the reaction Ir(CH2CHCHCH2)(Cp)* → Ir(CH2CHCCH2)(Cp)* + H* on Ir(211) precovered with 7.7 NH per nm² (simulation cell of 1.82 nm² in the surface plane) was studied in harmonic transition-state theory on rev-vdW-DF2 (remark: this method missed its lab check on clean surfaces' barriers; the barrier may be too high, as the path starts above the reactants' lowest state; may be too fast, as any rise to the separated fragments isn't counted), where its decadic logarithm of the forward rate coefficient in s⁻¹ at 200 °C equals 3.2, its decadic logarithm of the forward rate coefficient in s⁻¹ at 300 °C equals 4.9 and its decadic logarithm of the forward rate coefficient in s⁻¹ at 400 °C equals 6.1.
the surface reaction Rh(CH2CHCH2)(CO)2_ads → Rh(CO)2_ads + CH2CHCH2_ads on Rh(211) with a H precoverage of 11.2 × 10¹⁴ atoms/cm² (simulation cell of 1.07 nm² in the surface plane) was studied in harmonic transition-state theory on r2SCAN+rVV10//rev-vdW-DF2 (remark: the same calculation in rev-vdW-DF2 missed its lab check on clean surfaces' barriers; the slab's lower magnetic state isn't used; may be too fast, as any rise to the separated fragments isn't counted), where its decadic logarithm of the forward rate coefficient in s⁻¹ at 200 °C equals 7.7, its decadic logarithm of the forward rate coefficient in s⁻¹ at 300 °C equals 8.7, its decadic logarithm of the forward rate coefficient in s⁻¹ at 400 °C equals 9.4 and its log10 of the reactive sticking coefficient at 300 °C, neglecting site blocking by the layer equals 0.0.
the reaction O3* → O2* + O* on Ru(0001) precovered with 5.9 Cl per nm² (1.02 nm² cell) was studied in harmonic transition-state theory on r2SCAN+rVV10//rev-vdW-DF2 (remark: the same calculation in rev-vdW-DF2 missed its lab check on clean surfaces' barriers; an adsorbed state may be short-lived; it may split as it lands; no saddle, as the path falls straight to the products), where its decadic logarithm of the forward rate coefficient in s⁻¹ at 200 °C equals 13.0, its decadic logarithm of the forward rate coefficient in s⁻¹ at 300 °C equals 13.0 and its decadic logarithm of the forward rate coefficient in s⁻¹ at 400 °C equals 12.9.